Sc<sub>3</sub>Se<sub>2</sub>S (100) (Immm), 9.4 Å thick / LDA / mean density of states in a window of roughly ±0.2 eV centred on E<sub>F</sub>: 0.736 states/eV per atom
BaYPt<sub>2</sub> (P4/mmm) / r2SCAN / mean density of states in a window of roughly ±0.2 eV centred on E<sub>F</sub>: 0.431 states/eV per atom / avg. Fermi velocity v<sub>F</sub>: 6.080 10⁵ m/s
HfSnSe<sub>2</sub>Te<sub>2</sub> (C2/m) / WC / mean density of states in a window of roughly ±0.2 eV centred on E<sub>F</sub>: 0.420 states/eV per atom
WRhPt (100) (I4mm), 5.5 Å thick / MS-PBEl / mean density of states in a window of roughly ±0.2 eV centred on E<sub>F</sub>: 1.155 states/eV per atom
Ca<sub>2</sub>PtP (010) (Amm2), 4.3 Å thick / PBEsol / mean density of states in a window of roughly ±0.2 eV centred on E<sub>F</sub>: 0.725 states/eV per atom
DyCuSn (P6<sub>3</sub>mc) / HSE06 / mean density of states in a window of roughly ±0.2 eV centred on E<sub>F</sub>: 0.116 states/eV per atom / spin polarisation in the vicinity of the Fermi level: 39.08 % / largest atomic spin magnetic moment: 5.051 μB
Rh<sub>4</sub>CoNi<sub>5</sub> (C2/m) / AM05 / mean density of states in a window of roughly ±0.2 eV centred on E<sub>F</sub>: 1.688 states/eV per atom / spin polarisation in the vicinity of the Fermi level: -14.22 % / largest atomic spin magnetic moment: 1.695 μB
RhSn4 (I41/acd), (110) surface, 4.4 Å film / HSE06 / mean density of states in a window of roughly ±0.2 eV centred on E<sub>F</sub>: 0.333 states/eV per atom
Sc3Ru2Ni (P4/mmm), (110) surface, 9.0 Å film / vdW-DF3-opt2 / mean density of states in a window of roughly ±0.2 eV centred on E<sub>F</sub>: 0.788 states/eV per atom
PtAu (Cmmm) / LDA / mean density of states in a window of roughly ±0.2 eV centred on E<sub>F</sub>: 0.567 states/eV per atom / avg. Fermi velocity v<sub>F</sub>: 6.879 10⁵ m/s
Ni<sub>5</sub>Zn<sub>2</sub>As (100) (I4/mmm), 9.0 Å thick / rMS-RPBEl / mean density of states in a window of roughly ±0.2 eV centred on E<sub>F</sub>: 0.841 states/eV per atom
SrPdZnSn<sub>2</sub>, slab model of the (100) surface, with a thickness of about 9 Å, orientation given in the ordered crystal's own axes / MS-B86bl (remark: doubtful) / mean density of states in a window of roughly ±0.2 eV centred on E<sub>F</sub>: 0.526 states/eV per atom
Zr<sub>2</sub>TaGe<sub>2</sub> (101) (P4/mbm), 9.9 Å thick / r2SCAN / mean density of states in a window of roughly ±0.2 eV centred on E<sub>F</sub>: 0.588 states/eV per atom
PdNi<sub>4</sub> (110) (I4/m), 4.0 Å thick / r2SCAN / mean density of states in a window of roughly ±0.2 eV centred on E<sub>F</sub>: 0.937 states/eV per atom / spin polarisation in the vicinity of the Fermi level: -68.15 % / largest atomic spin magnetic moment: 1.007 μB
Ti<sub>6</sub>Ni<sub>7</sub> (10-11) (R-3m), 8.1 Å thick / PBEsol / mean density of states in a window of roughly ±0.2 eV centred on E<sub>F</sub>: 1.296 states/eV per atom / spin polarisation in the vicinity of the Fermi level: 5.92 % / largest atomic spin magnetic moment: 0.582 μB
TiMnIrZn (F-43m) / r2SCAN+rVV10 / mean density of states in a window of roughly ±0.2 eV centred on E<sub>F</sub>: 0.640 states/eV per atom / avg. Fermi velocity v<sub>F</sub>: 3.152 10⁵ m/s / spin polarisation in the vicinity of the Fermi level: -21.16 % / largest atomic spin magnetic moment: 3.874 μB